Computed values

Mg3STe2 (space group I-4m2); GLLB-SC; computed smallest direct gap 4.197 eV
cubic ZrCoAs (space group F-43m, no. 216); HSEsol; computed smallest direct gap 2.728 eV
CuAu-ordered Ga0.5Al0.5As (space group P-4m2, no. 115), -1.2% [001] uniaxial strain; HSE06@PBE; computed smallest direct gap 1.793 eV
zinc-blende BeS (space group F-43m, no. 216), +1% [110] uniaxial strain; GW (G₀W₀@LDA); computed smallest direct gap 7.268 eV